We ran r2SCAN+rVV10 on orthorhombic KIBr₂Cl₂ (Ima2) and found that its change of the mean refractive index with pressure is 69.18 10⁻³ per GPa, its largest stress-optic coefficient is 97.75 per TPa, its largest acousto-optic figure of merit for longitudinal sound is 508.21 10⁻¹⁵ s³/kg and its largest Brillouin figure n⁷p²/ρv is 2017 10⁻⁹ m² s/kg. As measured, YF3 (Pnma) has a cohesive energy of 6.14 eV per atom (heats of formation). As measured, YF3 (orthorhombic, Pnma) has a density of 5 g/cm³. When cubic yttrium trifluoride (Pm3̄m) is calculated with DFT-r2SCAN, the density is 2.94 g/cm³ and the cohesive energy is 6.06 eV/atom. We ran r2SCAN+rVV10 with independent particles and HSE06's gap on monoclinic Cd₂CSe₂Br₄ (P2/m) and found that its electronic permittivity by independent particles is 4.29, its spread of the onset of absorption between polarisations is 1.00 eV, its limiting solar efficiency of a film 500 nm thick is 1.5 % and its absorption coefficient at 589 nm is 0.00 per μm. We ran DFT-r2SCAN on monoclinic Bi₂HgSe₂Cl₄ (C2/m) and found that its magnetic moment is 0.00 μB per atom. When cubic ThRuH₃ (Pm3̄m) is calculated with DFT-PBE, the formation energy is -0.33 eV per atom. We ran r2SCAN+rVV10 on tetragonal Na₂WS₄ (I4̄2m) and found that its density is 3.33 g/cm³ and its cohesive energy is 4.21 eV/atom. We ran DFT-r2SCAN on LiMgSb (F-43m) and found that its formation energy is -0.44 eV per atom. We ran DFT-r2SCAN on rhombohedral KNi₂S₃ (R3̄m) and found that its volume is 23.3 Å³ per atom. When cubic Cs₂NaSbF₆ (Fm3̄m) is calculated with r2SCAN+rVV10, the calculated band gap is 4.56 eV. We ran DFT-HSE06 on hexagonal LiSrP (P6₃/mmc) and found that its calculated least direct gap is 2.17 eV. We ran optB86b-vdW on trigonal SbAsTe₃ (P3̄m1) and found that its formation energy is -0.05 eV per atom. When NaCl-type scandium monoselenide is calculated with DFT-r2SCAN, the phonon-limited resistivity at 300 K is 66.5 μΩ cm.